Calculated properties

r2SCAN meta-GGA gives HfRu5Al4 in P4/mmm, tetragonal a reflectance at 450 nm of 41 %, a reflectance at 550 nm of 37 %, a reflectance at 633 nm of 32 % and a reflectance at 650 nm of 32 %.
r2SCAN meta-GGA predicts that Zr4PdAu in P4/mmm has a Zr–Pd nearest-neighbor distance of 2.90 Å and a Zr–Au nearest-neighbor distance of 2.99 Å.
HSE06 hybrid DFT predicts that BaTa2Nb2O6 in P4/mmm, tetragonal has a computed band gap with SOC of 0.00 eV.
r2SCAN+rVV10 gives 2H-lanthanum(II) bromide an average partial charge on lanthanum by Bader partitioning of 1.43 e and an average partial charge on bromine by Bader partitioning of -0.71 e.